GGA-PBEsol gives a 2D sheet of ZrSSe (in-plane strain: -0.8%, biaxial) a hole effective mass m_h* harmonically averaged over directions of 0.189 m₀, an E_strained − E_unstrained of 1.490 meV/atom and an average in-plane stress (tensile positive) of -0.729 N/m.
GGA-PBEsol gives monoclinic HfWO5 [Pm, monoclinic] an atomic volume of 13 Å³ per atom.
GGA-PBEsol gives monoclinic CaTiSiO5 [C2/c, monoclinic] ((100) biaxial strain, ε = +4.5%) a computed E_g of 2.8 eV.
SevenNet-0 (machine-learned potential) predicts that orthorhombic ordered PbZr0.5Ti0.5O3 [Pmm2, orthorhombic] (-4.5% uniaxial strain parallel to [010]) has an E_strained − E_unstrained of 9.810 meV/atom and a uniaxial stress (tension positive) of -4.140 GPa.
LDA gives orthorhombic FeBiCl [Pmn2_1, orthorhombic] an average DOS within approximately ±0.2 eV of the Fermi level of 0.961 states/eV per atom, a spin polarization ratio near the Fermi energy of -50.51 % and a largest on-site spin moment of 2.492 μB.
SCAN gives trigonal Ti2NbCN2 [P3m1, trigonal] (remark: doubtful: it includes the strain energy of another functional's geometry) a formation energy per atom of -1.4 eV per atom.
GGA-PBE gives AgInSeTe [I212121] (-2.4% biaxial strain in the (001) plane) an atomic volume of 31 Å³ per atom.
HSEsol gives monoclinic MnHg2Te3 [Cm, monoclinic] (under +4.5% shear between [010] and [001]) a magnetic moment of 0.0 Bohr magnetons per atom.
MACE-MPA-0 (machine-learned potential) predicts that monoclinic TiC3O8 [C2, monoclinic] has a modulus of rigidity (Hill average) of 56.77 GPa, a modulus of elasticity (Hill average) of 130.8 GPa, a Hill-averaged Poisson ratio of 0.152, a longitudinal sound velocity v_l (polycrystalline) of 6.682 km/s, a transverse acoustic velocity v_T in polycrystalline form of 4.282 km/s and a Debye temperature Θ_D from the average sound velocity of 661.9 K.
PET-MAD-S 1.6 (machine-learned potential) gives rhombohedral ordered Ge0.7Si0.3 [R3m, rhombohedral] ((0001) biaxial strain, ε = +3%) an atomic volume of 23 Å³ per atom.
PBEsol+D3(BJ) gives In2Al2NAs3 [Pm] (+2.4% uniaxial strain along [100]) an average DOS within approximately ±0.2 eV of the Fermi level of 0.086 states/eV per atom.
HSE06@PBE predicts that a 2D sheet of ordered Sn0.5Ge0.5S (uniaxially strained in-plane by +0.75%, normal to a shortest lattice vector) has a computed E_g (direct) of 2.065 eV.
MS2 gives monoclinic In2AlAs3 [Pm, monoclinic] a m_e* of 0.05 m₀.
GGA-PBEsol gives monoclinic SiGeN2O [P2_1, monoclinic] ((100) biaxial strain, ε = +1%) a lowest ω_opt(Γ) (< 0 if imaginary) of 154.7 cm-1, a mean clamped-ion dielectric constant of 3.704 and a zero-frequency electronic refractive index (directional average) of 1.924.
SevenNet-l3i5 (machine-learned potential) predicts that orthorhombic BeCo2O3 [Imm2, orthorhombic] ((001) biaxial strain, ε = -1%) has an atomic volume of 10 Å³ per atom.
MS2 predicts that Nb [Im-3m] has an average DOS within approximately ±0.2 eV of the Fermi level of 1.496 states/eV per atom and a mean magnitude of the group velocity on the Fermi surface of 5.679 10⁵ m/s.